Task: estimate the HSE06 ΔSCF on r2SCAN+rVV10 geometries result for a surface Ge atom (bonded to H and 3 Si; 2.0 Å below the adsorbate-free surface's top heavy atom) beside reacted trisilylamine (split into ClH8NSi3 (with Cl from the slab, with no bond to the surface) and H (on Ge)) on Si0.5Ge0.5(100)-(2×1), with one Cl on each dimer atom (coverage 0.82 per nm²) (remark: its lab check passed, but had no case like this; one random arrangement of the alloy; a 3p hole stands in for the 3d one; other products may be lower).
Answer: core-level Ge 3d5/2 binding energy (from the vacuum level of the adsorbate-free surface, calibrated to one measured line) 35.23 eV and core-level Ge 3d5/2 binding-energy shift (relative to the substrate's own line) 0.11 eV

Q: What does PBEsol ΔSCF on r2SCAN+rVV10 geometries give for a surface Ge atom (bonded to 3 Ge, and to Si of the adsorbate; 0.3 Å below the adsorbate-free surface's top heavy atom; one of 3 alike) beside the adsorbed product of the step SiCl3* → SiCl2* + Cl* (earlier: Si2Cl6 dissociates at its bond to SiCl3; SiCl3 = trichlorosilyl) on bare (100)-oriented germanium surface with asymmetric dimers in a primitive (2×2) pattern (surface coverage 0.78 nm⁻²) (remark: its lab check passed, but had no case like this; a 3p hole stands in for the 3d one; the product may have lower forms)?
A: The core-level Ge 3d5/2 binding energy (from the vacuum level of the adsorbate-free surface, calibrated to one measured line) is 33.77 eV and the core-level Ge 3d5/2 binding-energy shift (relative to the substrate's own line) is -0.05 eV.

Q: What does r2SCAN ΔSCF on r2SCAN+rVV10 geometries give for a Ge atom (in GeH3; bonded to 3 H, and to Pt of the surface) of the adsorbed product of the step GeH4 → GeH3* + H* on clean (111) surface of platinum (surface coverage 0.94 nm⁻²) (remark: its lab check passed, but had no case like this; the program warned about the relaxation's electronic state; a 3p hole stands in for the 3d one; the product may have lower forms)?
A: The core-level Ge 3d5/2 binding energy (from the Fermi level, calibrated to one measured line) is 28.81 eV.

Q: What does PBEsol ΔSCF on r2SCAN+rVV10 geometries give for a Ge atom (bonded to 4 Cl, and to Si of the surface) of intact adsorbed GeCl4 on bare NiSi(010), in the setting Pnma, whose b is the shortest axis (coverage 0.89 per nm²) (remark: its lab check passed, but had no case like this; the thin slab distorts; the surface is metastable, as it has a lower form; partly dissociated, with a bond stretched by over 18%; a 3p hole stands in for the 3d one; at best metastable, as a reacted form is lower)?
A: The core-level Ge 3d5/2 binding energy (from the Fermi level, calibrated to one measured line) is 30.39 eV.

Task: estimate the r2SCAN ΔSCF on r2SCAN+rVV10 geometries result for a Ge atom (in GeH3O3; bonded to 2 H and O, and to O of the surface) of the adsorbed product of the step O-GeH3* + O3 → O-GeH2(OOOH)* (earlier: Ge2H6 binds at O-H and loses GeH3 as GeH4; GeH3 = germyl) on (101)-oriented α-cristobalite SiO<sub>2</sub> with a single-silanol surface concentration of 4.9 × 10¹⁴ cm⁻² (surface coverage 0.61 nm⁻²) (remark: its lab check passed, but had no case like this; a 3p hole stands in for the 3d one; the product may have lower forms).
Answer: core-level Ge 3d5/2 binding energy (from the vacuum level of the adsorbate-free surface, calibrated to one measured line) 37.65 eV